{"compound": "antiperovskite La₃AlC", "system": "after r2SCAN structural relaxation", "method": "HSE06 hybrid DFT", "mean Fermi velocity [×10⁵ m/s]": 3.37}
{"compound": "CsAuCl3", "space_group": "Pm-3m", "system": "r2SCAN structure", "method": "DFT (PBEsol)", "remark": "without dispersion, so weakly bound layers or chains may lie too far apart", "mean Fermi velocity [×10⁵ m/s]": 8.85}